{"compound": "barium rhenium oxide Ba₁₆Re₆O₃₇", "space_group": "C2/m, #12", "method": "HSE06", "calculated bandgap [eV]": 2.6}
{"compound": "GaSiP", "space_group": "Imm2, #44", "method": "HSE06", "calculated bandgap [eV]": 1.7}
{"compound": "Ba₂AsCl", "space_group": "P6₃/mmc, #194", "method": "r2SCAN+rVV10", "volume per atom [Å³/atom]": 36}
{"compound": "scandium gallium oxide ScGaO₃", "space_group": "P6₃cm, #185", "method": "r2SCAN", "calculated minimum direct band gap [eV]": 4.00}